First-principles data

crystal	theory	magnetization M [μB per atom]
A-site-ordered perovskite Fe$_4$Cu$_3$YO$_{12}$	r2SCAN+U	0.00